Calculated properties

| compound | symmetry | functional | remark | result |
|---|---|---|---|---|
| KTl2InCl6 | R-3 | hybrid DFT (HSE06) | - | calculated minimum direct band gap 5.02 eV; calculated band-gap energy (incl. SOC) 4.75 eV; calculated smallest same-k valence-to-conduction gap with SOC 4.81 eV |
| AgMg2AlSe4 | I-42m | hybrid DFT (HSE06) | - | calculated minimum direct band gap 2.95 eV; calculated band-gap energy (incl. SOC) 2.89 eV |
| ErAcNpO6 | P-31c | DFT (r2SCAN) | 4f levels left out | calculated minimum direct band gap 2.21 eV; calculated band-gap energy (incl. SOC) 1.86 eV |
| PrTeI | Pmmn | hybrid DFT (HSE06) | 4f levels left out | calculated minimum direct band gap 0.94 eV; calculated band-gap energy (incl. SOC) 0.81 eV; calculated smallest same-k valence-to-conduction gap with SOC 0.81 eV |
| Rb3DyBi2Te6 | C2/m | hybrid DFT (HSE06) | 4f levels left out | calculated minimum direct band gap 2.39 eV |
| K2MgPd2O6 | C2/m | DFT (r2SCAN) | - | calculated minimum direct band gap 2.11 eV |
| BaSc2S4 | Cmcm | DFT (r2SCAN) | - | calculated minimum direct band gap 1.52 eV |
| C15H16ClCuN3O2 | P-1 | hybrid DFT (HSE06) | - | calculated minimum direct band gap 2.99 eV |